First-principles data

GaAlIn2O6 (R3) / r²SCAN+D3(BJ) / energy of mixing from InGaO3 and InAlO3 in the R32 structure: -1.221 meV/atom